When a Ti-for-Yb substitution (Ti_Yb) in zircon-type YbVO4 (1 in every 6 substituted) is calculated with HSE06, the highest spin magnetic moment among all atomic sites is 0.988 μB.
We ran EV93 on orthorhombic GdMnGe2O7 (space group No. 67) and found that its highest spin magnetic moment among all atomic sites is 6.765 μB.
We ran PBEsol+SOC on a nanosheet of monoclinic LiCrBr4 (space group No. 10) (3 ML) and found that its highest spin magnetic moment among all atomic sites is 2.934 μB and its largest magnitude of the atomic orbital moment μL is 0.030 μB.
When a (100) film of LaVO3 (about 8 Å thick, with S for the outermost O) is calculated with r2SCAN, the highest spin magnetic moment among all atomic sites is 1.590 μB.
We ran r2SCAN+rVV10 on rhombohedral Zn2CrAl3O8 (space group No. 166) and found that its highest spin magnetic moment among all atomic sites is 2.576 μB.
When monoclinic MoOCl3 (space group No. 5) is calculated with LDA, the highest spin magnetic moment among all atomic sites is 0.722 μB.
We ran HSE06 on the (100) surface of LiEuO2 (space group Pnma) (16.9 Å film) and found that its highest spin magnetic moment among all atomic sites is 5.950 μB.
When Ag substituting for Mn in Mn3Al9Si (space group P63/mmc) (1 in 6) is calculated with AM05, the highest spin magnetic moment among all atomic sites is 0.987 μB.